the study of adsorption in BEEF-vdW (on RPBE's structures) run on skutterudite BaPt4Ge12, (100) face, slab: large finished: Bayesian error estimate σ for the adsorption energy of hydrogen (BEEF-vdW) = 0.15 eV, σ(E_ads) of CO from the BEEF-vdW ensemble = 0.15 eV, BEEF-vdW error estimate for the adsorption energy of H relative to that of CO = 0.26 eV
the study of doping limits (r2SCAN, against HSE06's band edges) run on ordered Sr0.5Ca0.5AlSiN3 in #1 finished: n-type dopability limit below the conduction-band minimum (CBM) = 1.50 eV, p-type doping limit relative to the valence band maximum = 1.22 eV
r2SCAN meta-GGA run on AuSb2As in P4mm finished: calculated density = 9.02 g/cm^3, E_compound − E_competing phases = 59 meV/atom, energy of cohesion = 2.83 eV/atom, DOS at the Fermi level = 0.35 per eV per atom
r2SCAN meta-GGA run on Zn2TeO5 in #15 finished: r2SCAN-calculated ε_inf = 4.13
r2SCAN meta-GGA run on Rh3Ge7 in #229, (111) face finished: surface formation energy = 0.82 J/m²
r2SCAN meta-GGA run on boron nitride in #42 finished: ε_∞ = 3.81 [experimental value: BN (phase not stated): electronic permittivity 4.5]
r2SCAN+rVV10 run on Ba2Hg in #139 finished: barrier height for layer gliding = 6.69 meV/Å^2, interlayer sliding barrier (at the harder gap if there are two) = 6.69 meV/Å^2
HSE06+D3 run on CaP in P-62m finished: atomic volume = 22.8 Å^3/atom